Simulation summary

formula, system, method, remark, "core-level W 4f7/2 binding energy (from the Fermi level, calibrated to one measured line) [eV]", core-level W 4f7/2 binding-energy shift (relative to the substrate's own line) [eV]
bare W(110), "surface W atom (bonded to 10 W, and to O of the adsorbate; 0.2 Å above the adsorbate-free surface's top heavy atom) beside intact adsorbed benzaldehyde, coverage 0.88 per nm²", PBEsol ΔSCF on r2SCAN+rVV10 geometries, "its lab check passed, but had no case like this", 31.67, 0.28